| compound | symmetry | system | method | largest spin moment on one atom [μB] | energy relative to the parallel start [meV per Mn atom] |
|---|---|---|---|---|---|
| monoclinic Pb₂MnWO₆ | C2/m | collinear up-up-down state | HSE06 | 4.546 | -6.889 |